a single Sn adatom on graphene
functional: r2SCAN+rVV10
closest C separation at the energetically most favourable adsorption site: 2.78 Å
perpendicular height over the clean surface's highest atom, in the most favorable site: 2.84 Å
Bader charge at the preferred adsorption site: 0.12 e
adatom local spin magnetic moment, magnitude, by Hirshfeld analysis at the energetically most favorable site: 1.62 Bohr magnetons